Sc2LaAlO6 (R3), P = 9 GPa
functional: GGA-PBE
volume: 11.6 Å³/atom

AgCu3O2 (Cmce), under biaxial strain of +1% in the (001) plane
functional: PET-OMAD-S (machine-learned potential)
volume: 13.8 Å³/atom

Mg5Mn12Ga12 (I-43m)
functional: GGA-PBE
volume: 15.4 Å³/atom

TiWRu2 (P4/mmm)
functional: r²SCAN
volume: 14.6 Å³/atom